We ran DFT-r2SCAN on Ga2ZrO3 (space group P21/c) and found that its V/N is 13.8 A^3/atom.